First-principles data

At the transition-state theory on r²SCAN+rVV10 (no better than guessing on published processes) level, the initial uptake of HfCl4 after the inhibitor acetic acid (100 Pa; a full layer wherever it stays) on disordered RuO2 layer on Ru(0001), with 3.8 OH per nm² (a model of ruthenium's native oxide) versus amorphous SiO2 with 4.1 OH per nm² (precursor at 10 Pa) (remark: this method missed its lab check on sticking probabilities; first steps on ideal surfaces, not a film's selectivity; one patch of a glass that a learned potential made; the limits are for a further step that takes 1 s or no time; the slab has a lower form; this approach missed its lab check on selectivity; uptake on SiO2 may be too low; uptake on oxidised Ru is rough) shows a lower limit of log10 of the uptake rate on oxidised Ru over that on SiO2 (150 °C) of 0.0 and a upper limit of log10 of the uptake rate on oxidised Ru over that on SiO2 (150 °C) of 2.5.